Calculated properties

clean Si(001)-2×1, with its top layer of As, neutral Te atom on Si's site, 2.36 nm² cell by RPBE//r2SCAN+rVV10 (remark: r2SCAN+rVV10 missed its lab check; includes a rearrangement of the surface) -> layer-9-to-layer-3 segregation energy, beneath-dimer-row position, negative values favour segregation -0.08 eV, fourth-layer segregation energy between the dimer rows, referenced to the ninth layer, negative if favourable -0.22 eV